{"formula": "Zn4GeSi3N8", "sg": "P-4", "case": "-0.8% biaxial strain in the (110) plane", "xc": "mBJ", "theoretical bandgap [eV]": 3.94}
{"formula": "Nb3TaO8 (niobium tantalum oxide)", "sg": "C222, No. 21", "xc": "DFT-LDA", "density of states within about 0.4 eV of the Fermi energy [states/eV per atom]": 0.215}
{"formula": "Hf3ZrS3Se5", "sg": "P3m1, No. 156", "xc": "PBE+D3(BJ)", "ΔEf [eV/atom]": -1.48}
{"formula": "CuPt-ordered Ga2PAs", "case": "(11-20) in-plane biaxial strain of +0.75%", "xc": "DFT (PBEsol)", "strain energy per atom [meV/atom]": 1.242, "mean in-plane stress (negative in compression) [GPa]": 1.233}
{"formula": "SnPb2SiGe4", "sg": "Amm2", "case": "-0.75% biaxial strain in the (010) plane", "xc": "SevenNet-l3i5 (machine-learned potential)", "cell volume per atom [Å^3/atom]": 28.8}
{"formula": "LaFeO3 (lanthanum iron oxide)", "sg": "Pm-3m, No. 221", "xc": "DFT (PBEsol)", "ρ [g/cm^3]": 7.304, "mean NN distance [Å]": 2.061, "lattice parameter a [Å]": 3.807, "average of the 12 shortest interatomic distances from the La site [Å]": 2.692, "measured": "LaFeO3 (perovskite, Pnma): density = 6.631 g/cm³ (from unit-cell volume)"}
{"formula": "TiNiGe", "sg": "Pnma", "case": "-1.2% biaxial strain in the (010) plane", "xc": "DFT (PBEsol)", "cell volume per atom [Å^3/atom]": 13.4}
{"formula": "Sn5Ge3Si4", "sg": "P3m1, No. 156", "case": "under uniaxial strain of -4.5% in the [1-100] direction", "xc": "DFT (PBEsol)", "lattice parameter a [Å]": 4.060, "unit-cell parameter c [Å]": 21.01, "ρ [g/cm^3]": 4.949, "mean NN distance [Å]": 2.498, "shortest Ge–neighbor distance in the first coordination shell [Å]": 2.427, "first-shell Ge bond distance (max.) [Å]": 2.645}